Computed values

| compound | system | theory | remark | Ga 2p XPS binding energy shift vs. the mean over Ga atoms in the defect-free film [eV] |
|---|---|---|---|---|
| a-InGaZnO4 obtained at a quenching rate of 3 K ps⁻¹ | Ga atom (neighbours O at 1.79, 1.81, 1.84 and 1.90 Å; nearest metal Ga at 2.94 Å), melt-quench model no. 3, without defects | r2SCAN ΔSCF | not checked against measurements; a learned potential made the glass | -0.26 |